Calculated properties

## gas-phase ion-pair formation e⁻ + EtCp → C7H8⁺ (SMILES CCC1=CC=C[C]1) + H⁻ + e⁻, parent molecule: ethylcyclopentadienyl radical
B2GP-PLYP-D3(BJ)//ωB97X-D3(BJ) results
remark: not checked against measurements; a ground state's spin is unsure
thermodynamic energy threshold E_thr at 0 K: 12.25 eV